crystal	space group	system	method	remark	result
Ba3Ir2O9	R-3c	temperature: 100, grain: 150	DFT (r2SCAN)	without scattering by spins	lattice thermal conductivity along the most conductive direction at 100 K (BTE, r2SCAN) 6.45 W/(m K); isotopically pure average lattice thermal conductivity at 100 K (r2SCAN, BTE) 6.26 W/(m K); BTE-calculated LTC along the a axis at 100 K using r2SCAN 6.45 W/(m K); b-axis κl at T = 100 K obtained by solving the BTE with the r²SCAN functional 6.45 W/(m K); phonon thermal conductivity along the c axis at 100 K from r2SCAN Boltzmann transport calculations 5.74 W/(m K)
orthorhombic BaHgS2	Pmc2_1	temperature: 100	DFT (r2SCAN)	-	lattice thermal conductivity along the most conductive direction at 100 K (BTE, r2SCAN) 4.35 W/(m K); isotopically pure average lattice thermal conductivity at 100 K (r2SCAN, BTE) 3.17 W/(m K); τ_4ph⁻¹/τ_tot⁻¹ for heat-carrying modes (r2SCAN-BTE, T = 100 K) 6.3 %; cutoff MFP giving half of the total lattice thermal conductivity at 100 K by the BTE with the r2SCAN meta-GGA 49.7 nm; BTE-calculated LTC along the a axis at 100 K using r2SCAN 4.35 W/(m K); b-axis κl at T = 100 K obtained by solving the BTE with the r²SCAN functional 2.07 W/(m K)